{"formula": "Rh2CuAl", "sg": "Fm-3m", "xc": "HSEsol", "lowest optical phonon at the zone centre (negative if imaginary) [cm⁻¹]": 199.3}
{"formula": "CaScGa", "sg": "P4/nmm", "xc": "PBEsol", "lattice constant a [Å]": 4.625, "lattice constant c [Å]": 7.103, "density [g/cm³]": 3.383, "mean distance to the nearest neighbour [Å]": 2.857}
{"formula": "hcp Ca", "sg": "P63/mmc", "xc": "HSE12s", "density of states within about 0.4 eV of the Fermi level [states/eV per atom]": 1.015}
{"formula": "AgGaSe2", "sg": "R-3m", "xc": "MACE-MPA-0 (machine-learned potential)", "lowest optical phonon at the zone centre (negative if imaginary) [cm⁻¹]": 61.25}
{"formula": "Si5C4Ge", "sg": "I-4", "xc": "HSE06", "computed band gap [eV]": 1.59}
{"formula": "SnGeSi", "sg": "P3m1", "case": "+2% biaxial strain in the (0001) plane", "xc": "SevenNet-l3i5 (machine-learned potential)", "remark": "without LO-TO splitting", "highest zone-center phonon [cm⁻¹]": 394}
{"formula": "SnTe3", "sg": "P4/mmm", "xc": "PBEsol", "remark": "without LO-TO splitting", "highest zone-center phonon [cm⁻¹]": 148}
{"formula": "Ba2CuZnAl2", "sg": "P-6m2", "xc": "optB88-vdW", "density of states within about 0.2 eV of the Fermi level [states/eV per atom]": 1.038}
{"formula": "CsNaCdO2", "sg": "C2/m", "xc": "PBEsol", "remark": "without LO-TO splitting", "highest zone-center phonon [cm⁻¹]": 452}
{"formula": "In2AlGaTe4", "sg": "I-42m", "xc": "WC", "density of states within about 0.2 eV of the Fermi level [states/eV per atom]": 0.148}
{"formula": "B2NP", "sg": "P-4m2", "xc": "optB86b-vdW", "formation energy [eV per atom]": -0.39}
{"formula": "InAl2PN2", "sg": "P3m1", "xc": "HSE06", "remark": "doubtful: it includes the strain energy of another functional's geometry", "formation energy [eV per atom]": -0.57}
{"formula": "BaCaOsO6", "sg": "P3", "xc": "r²SCAN", "electron effective mass [electron masses]": 1.39}
{"formula": "MgHg4S4Se", "sg": "R3m", "case": "-1.6% biaxial strain in the (0001) plane", "xc": "r2SCAN+D3(BJ)", "energy relative to the unstrained cell [meV/atom]": 3.706, "mean in-plane stress, positive in tension [GPa]": -1.438}
{"formula": "anatase TiO2", "sg": "I41/amd", "case": "+1% uniaxial strain along [110]", "xc": "GFN1-xTB (tight binding)", "energy relative to the unstrained cell [meV/atom]": 0.590, "uniaxial stress, positive in tension [GPa]": 1.852}
{"formula": "PtCd3", "sg": "P4/mmm", "xc": "r²SCAN", "remark": "doubtful: two programs disagree under PBEsol", "mean Grüneisen parameter at 300 K": 2.818}
{"formula": "BCl3", "sg": "P63/m", "case": "at 1 GPa", "xc": "rVV10", "lowest optical phonon at the zone centre (negative if imaginary) [cm⁻¹]": 54.52}
{"formula": "BeMgSi2As4", "sg": "I-42m", "xc": "HSE06", "electron effective mass [electron masses]": 0.17}
{"formula": "Ga4PAsSb2", "sg": "Pmm2", "case": "+1.5% uniaxial strain along [010], other dimensions held", "xc": "vdW-DF3-opt2", "lowest optical phonon at the zone centre (negative if imaginary) [cm⁻¹]": 55.93}
{"formula": "Hf4Sn2Bi3Sb3", "sg": "Fmm2", "xc": "PBEsol", "formation energy [eV per atom]": -0.27}
{"formula": "ZrTi3Ge2", "sg": "I4mm", "xc": "r²SCAN", "computed band gap [eV]": 0.00}
{"formula": "SnSb2As", "sg": "Pmm2", "xc": "PET-MAD-S 1.6 (machine-learned potential)", "highest zone-centre vibration of the computed cell [cm⁻¹]": 175.5}
{"formula": "oxide argyrodite Li6PO5Br", "case": "on the lattice of Li6PO5Cl", "xc": "BLYP", "computed smallest direct gap [eV]": 5.744}
{"formula": "MgBeSe2", "sg": "I-42d", "xc": "r²SCAN", "mean electronic relative permittivity": 4.940, "long-wavelength refractive index (mean over directions)": 2.223, "birefringence (extraordinary less ordinary index)": -0.007}
{"formula": "BaAgGa", "sg": "P4/nmm", "xc": "HSEsol", "density of states within about 0.2 eV of the Fermi level [states/eV per atom]": 0.522}
{"formula": "RbFeSe2", "sg": "C2/c", "xc": "PBEsol", "volume [Å³ per atom]": 27.7}
{"formula": "AlRhF6", "sg": "R-3", "xc": "HSE06", "computed band gap [eV]": 4.30}
{"formula": "SnGe4Si", "sg": "Imm2", "case": "at 4.5 GPa", "xc": "PBEsol", "volume [Å³ per atom]": 22.7}
{"formula": "LaYAl2", "sg": "Amm2", "case": "on the lattice of LaYGa2", "xc": "PBEsol", "density of states within about 0.2 eV of the Fermi level [states/eV per atom]": 0.972, "mean Fermi velocity [10⁵ m/s]": 2.320, "Drude plasma energy (mean over directions) [eV]": 2.484, "resistivity times mean free path, ρλ (mean over directions) [10⁻¹⁶ Ω m²]": 23.07}
{"formula": "GeSi2", "sg": "Imma", "case": "-3% biaxial strain in the (001) plane", "xc": "GFN1-xTB (tight binding)", "energy relative to the unstrained cell [meV/atom]": 17.19, "mean in-plane stress, positive in tension [GPa]": -4.167}
{"formula": "Rb2LuGaBr6", "sg": "R-3", "xc": "HSE06", "formation energy [eV per atom]": -1.77}
{"formula": "Na2CdCl4", "sg": "Cmmm", "xc": "PBEsol", "static dielectric constant": 5.8}